First-principles data

compound  symmetry  functional  remark  mass density [g cm⁻³]  mean nearest-neighbour distance [Å]  a-axis lattice constant [Å]  Ba–neighbour distance averaged over the 12 closest atoms [Å]
cubic Ba2CrO6Ta  Fm-3m  HSE06  not the ground state  7.718  2.167  8.039  2.842